At the HISS level, Pb substituting for Tl in PdAgTl2Cl6 [Fm-3m] (1 in 8) shows a DOS near E<sub>F</sub> (about ±0.4 eV) of 0.240 states/eV per atom. At the r²SCAN level, Ag<sub>2</sub>AuSn [#123] shows a DOS near E<sub>F</sub> (about ±0.4 eV) of 0.292 states/eV per atom. According to PBEsol, the W<sub>Mo</sub><sup>×</sup> defect (next to 8 Mo) in Mo<sub>3</sub>W [#123] (32-atom simulation cell) has a DOS near E<sub>F</sub> (about ±0.4 eV) of 0.622 states/eV per atom. At the LDA level, hexagonal Sb2Te [P-3m1] (remark: doubtful) shows a DOS near E<sub>F</sub> (about ±0.4 eV) of 0.160 states/eV per atom. At the mBEEF level, NbO<sub>6</sub>RuSr<sub>2</sub> [#225] shows a DOS near E<sub>F</sub> (about ±0.4 eV) of 0.289 states/eV per atom, a near-E<sub>F</sub> spin polarization of -74.78 % and a maximum local spin moment of 0.799 μB. According to r²SCAN, Ba<sub>3</sub>Fe<sub>2</sub>NbO<sub>9</sub> [#164] has a DOS near E<sub>F</sub> (about ±0.4 eV) of 0.145 states/eV per atom, a near-E<sub>F</sub> spin polarization of 46.76 % and a maximum local spin moment of 3.758 μB. At the r²SCAN level, the Ga<sub>Ti</sub> defect in A15 IrTi<sub>3</sub> (1-in-24 replacement) shows a DOS near E<sub>F</sub> (about ±0.4 eV) of 1.155 states/eV per atom. According to r²SCAN, a neutral N interstitial in Sc8SnSb5 [I-4] (28-atom cell) has a DOS near E<sub>F</sub> (about ±0.4 eV) of 0.806 states/eV per atom. According to AM05, Ga<sub>2</sub>RhSc<sub>4</sub>Zn [#166] has a DOS near E<sub>F</sub> (about ±0.4 eV) of 0.572 states/eV per atom. At the r²SCAN level, the V<sub>B</sub><sup>×</sup> defect (site 3 of 8) in B<sub>8</sub>Co<sub>7</sub>Ni [#6] (32-atom simulation cell) (remark: doubtful: the average over energy may be far from the value at the Fermi level itself, and can even change the other way) shows a DOS near E<sub>F</sub> (about ±0.4 eV) of 0.536 states/eV per atom. According to PBEsol, the Y<sub>Ca</sub> defect in CaCu<sub>2</sub>Sr<sub>2</sub> [#127] (1-in-6 replacement) has a DOS near E<sub>F</sub> (about ±0.4 eV) of 0.662 states/eV per atom. According to r2SCAN+SOC, MgCd5Hg2Te8 [Pm] has a DOS near E<sub>F</sub> (about ±0.4 eV) of 0.326 states/eV per atom. At the rVV10 level, Pt<sub>2</sub>SSe<sub>3</sub>SnTe<sub>2</sub> [#8] (remark: doubtful: it relaxed to a cell whose proportions differ from the given one's by over 8%) shows a DOS near E<sub>F</sub> (about ±0.4 eV) of 0.262 states/eV per atom and a mixing energy relative to SnPt<sub>2</sub>SSe<sub>5</sub> and SnPt<sub>2</sub>STe<sub>5</sub> in the Cm structure of 0.419 meV atom⁻¹. At the HSE03 level, the Ti<sub>Sc</sub> defect in CoIr<sub>2</sub>Sc<sub>3</sub>Sn<sub>3</sub> [#189] (1-in-9 replacement) shows a DOS near E<sub>F</sub> (about ±0.4 eV) of 0.243 states/eV per atom, a near-E<sub>F</sub> spin polarization of -8.61 %, a total spin moment m<sub>s</sub> of the cell of 1.679 μB and a maximum local spin moment of 1.154 μB. According to r²SCAN, a neutral O interstitial in TiAl7 [Fm-3m] (32-atom cell) has a DOS near E<sub>F</sub> (about ±0.4 eV) of 0.504 states/eV per atom. At the r²SCAN level, the Bi<sub>Sb</sub> defect in Hf<sub>10</sub>Sb<sub>4</sub>SnV [#5] (1-in-8 replacement) shows a DOS near E<sub>F</sub> (about ±0.4 eV) of 0.726 states/eV per atom.